First-principles data

amorphous Si3N4 with 4.3 NH2 and 4.3 NH per nm², O atom (in C6MoO6; bonded to C; 5.1 Å above the adsorbate-free surface's top heavy atom) of reacted Mo(CO)6 (turned into C6H2MoNO6 (with NH2 from the slab, on Si)), coverage 0.86 per nm² by HSE06 ΔSCF on r²SCAN+rVV10 geometries (remark: its lab check passed, but had no case like this; one small patch, and a learned potential made the glass; the surface is metastable, as it has a lower form; other products may be lower) → O 1s BE (vs. E<sub>vac</sub> of the adsorbate-free surface, one-point calibration to experiment) 536.80 eV
atomic H adlayer on Si-terminated tetragonal WSi<sub>2</sub>(112), A = 1.24 nm² by optB88-vdW//rev-vdW-DF2 (remark: not checked against measurements; lies above a mixture of thinner and denser layers in rev-vdW-DF2) → mean formation energy per adsorbate at 14.5 per nm², against H<sub>2</sub>(g) -0.20 eV